Within RPBE ΔSCF on r2SCAN+rVV10 geometries, a surface Ir atom (bonded to 9 Ir, and to Cl of the adsorbate; 1.2 Å below the adsorbate-free surface's top heavy atom) beside intact adsorbed SiCl4 on Ir(111)-(2×2) with 0.25 ML of O in fcc sites (adsorbed at a surface density of 0.98 × 10¹⁴ per cm²) (remark: its lab check passed, but had no case like this; at best metastable, as a reacted form is lower) is found to have a core-level Ir 4f7/2 binding energy (from the Fermi level, calibrated to one measured line) of 60.22 eV and a core-level Ir 4f7/2 binding-energy shift (relative to the substrate's own line) of -0.59 eV.
SiHCl3 on a tetragonal MoSi2(110) surface terminated by both Mo and Si atoms was studied in detailed balance with unit sticking on rev-vdW-DF2 (remark: this method missed its lab check on binding energies), where its log10 of the desorption rate constant in s⁻¹ (200 °C) equals -2.5, its log10 of the desorption rate constant in s⁻¹ (300 °C) equals 0.8 and its log10 of the desorption rate constant in s⁻¹ (400 °C) equals 3.0.
Within r2SCAN+rVV10, GeH4/Si(100)-(2×1)-H (one H bonded to each dimer atom) (associative (non-dissociative) adsorption at 0.85 nm⁻²) is found to have a shortest nonbonded distance from adsorbate Ge to surface H of 3.03 Å and a largest change in Ge-H bond length on adsorption of 0.006 Å.
gaseous VH4⁺ (triplet, rearranged, cation of: vanadium tetrahydride) was studied in r2SCAN-D4//ωB97X-D3(BJ) (remark: the singlet is spin-contaminated, so the true gap may differ much), where its electronic energy of the singlet relative to the triplet equals 0.34 eV.
An O atom (bonded to 2 Al at 1.66 to 1.68 Å with an angle of 137°; 3.0 Å into the amorphous Al2O3 from the interface) in a stack of Al2O3 layer on the (110) surface of In0.5Ga0.5As was studied in HSE06 ΔSCF (remark: atoms' shifts narrowly missed their lab check; one small model of the interface; the alloy is an ordered stand-in), where its core-level O 1s binding-energy shift (relative to the mean line inside the amorphous Al2O3) equals -1.95 eV.
a SrMoO3/t-BaTiO3 (P4mm)/SrMoO3 (001) junction with MoO2-terminated electrodes at zero bias (short circuit) (film: 17 cation layers, termination: BaO, electrodes: SrMoO3 (cubic perovskite) strained to the film, model: abrupt single-domain) was studied in HSE06 band edges on the r2SCAN+rVV10 line-up (remark: this method missed its lab check; carriers spilled into the film in r2SCAN+rVV10, so barriers and fields reflect a pinned band edge, not the interface), where its electron barrier (interface that the polarization points away from) equals 0.62 eV, its electron barrier (interface that the polarization points toward) equals 0.06 eV, its hole barrier (interface that the polarization points away from) equals 2.70 eV and its hole barrier (interface that the polarization points toward) equals 3.26 eV.
the gas-phase reaction SnMe3(NEtMe) → SnMe2(NEtMe) + Me was studied in a collision-limit estimate on PBE0-D3(BJ) (remark: not checked against measurements), where its log10 of an upper bound on the high-pressure rate constant in s⁻¹ (200 °C) equals -10.8, its log10 of an upper bound on the high-pressure rate constant in s⁻¹ (300 °C) equals -5.7 and its log10 of an upper bound on the high-pressure rate constant in s⁻¹ (400 °C) equals -2.1.
body-centered cubic Rb was studied in PBEsol + Boltzmann transport with electron-phonon scattering (remark: the same calculation in r2SCAN missed its lab check on Hall coefficients for a constant mean free path), where its ordinary weak-field Hall coefficient at 295 K (negative if electron-like) equals -5.25 ×10⁻¹⁰ m³/C and its phonon-limited Hall mobility at 295 K equals 38 cm²/(V s).
Within PBE0-D3(BJ)//ωB97X-D3(BJ), the gas-phase dissociative ionization e⁻ + BEt → B⁺ + C2H5 + 2 e⁻ (remark: not checked against measurements) is found to have a thermochemical threshold energy at 0 K of 12.33 eV.
the gas-phase dissociative ionization e⁻ + SnMe3(SiCl3) → SnMe3 + SiCl3⁺ + 2 e⁻ was studied in ωB97M-V//ωB97X-D3(BJ) (remark: not checked against measurements), where its thermochemical threshold energy at 0 K equals 10.81 eV.
Within PW6B95-D3(BJ)//ωB97X-D3(BJ), the gas-phase abstraction reaction of BCl3 with SiH3 to give BCl2 and SiH3Cl (remark: the same calculation in ωB97M-V missed its lab check on activation energies; the saddle lies below the separated products) is found to have an activation enthalpy at 298 K (from separated reactants, doublet path) of 36.9 kJ/mol.
the gas-phase dissociative electron attachment e⁻ + RhCp(PH3) → RhCp⁻ + PH3 was studied in r2SCAN-D4//ωB97X-D3(BJ) (remark: not checked against measurements; a ground state's spin is unsure), where its thermochemical threshold energy at 0 K equals 1.03 eV.